DFT results

We ran r²SCAN on trigonal Mg3In2N (#164) and found that its formation energy is -0.4 eV/atom. We ran rev-vdW-DF2 on hexagonal MoTeSe (#186) and found that its formation energy is -0.4 eV/atom.